Calculated properties

Q: What does WC give for the V_Y⁰ defect (site 1 of 2) in ScYN2 in Pmmm (calculated in a cell of 24 atoms) (remark: doubtful: the moment doesn't fit the electron count, so bands are partly filled on this k-mesh)?
A: The calculated widest gap near the Fermi level is 0.585 eV and the calculated gap between filled and empty levels is 0.000 eV.

Q: What does PET-OMat-S (machine-learned potential) give for the Ge_Sn⁰ defect (site 4 of 7) in ordered Sn0.4375Ge0.5625 in P1 (32-site supercell, μ_Sn at the Sn-rich limit)?
A: The defect formation energy is -0.1 eV.

Q: What does hybrid DFT (HSE06) give for Y2Pd6P3 in P31m?
A: The density of states within about 0.4 eV of the Fermi level is 0.364 states/eV per atom.

Q: What does r2SCAN+rVV10 give for Ba substituting for La in La2Ir3CoSi4 in P-4m2 (1 in 6) (remark: doubtful: it includes the strain energy of another functional's geometry)?
A: The substitution energy is 1.8 eV.

Q: What does hybrid DFT (HSE06) give for an In3HfSc2(1 0 1) slab in P4/mmm (12.2 Å slab)?
A: The density of states within about 0.2 eV of the Fermi level is 0.559 states/eV per atom.

Q: What does r2SCAN+rVV10 give for the Li_i⁰ defect in Mo2FeCsO8 in P-3 (36-atom cell, chemical potentials of the pure elements) (remark: not the ground state; doubtful: it includes the strain energy of another functional's geometry)?
A: The defect formation energy is -2.1 eV.

Q: What does DFT (PBEsol) give for the Au_Co defect (site 4 of 4) in AlNiCo8Nb2 in P3m1 (1/24 substitution)?
A: The substitution energy is 1.0 eV.

Q: What does PET-OMat-S (machine-learned potential) give for the Zn_Ge defect (4-fold site) in SnPd4Ca2Ge3 in C222 (1/9 substitution)?
A: The substitution energy is -0.1 eV.